Calculated properties

When Si→Sb substitution at the TiSi(111)/Si(001) junction interface (1.12×10¹⁴ per cm²) is calculated with r2SCAN (remark: the reference site may not be converged; an idealized interface; this method failed its lab check), the solute segregation energy ΔE_seg referenced to a bulk-like site in Si is -0.86 eV, the interfacial segregation energy relative to bulk TiSi is -1.57 eV and the E(impurity in TiSi) − E(impurity in Si) is 0.72 eV.